Computed values

Formula & Symmetry & Method & Net magnetic moment [μB per atom] \\
\hline
Ti3Rh2Pd & P4/mmm, tetragonal & HSE06 & 0.4 \\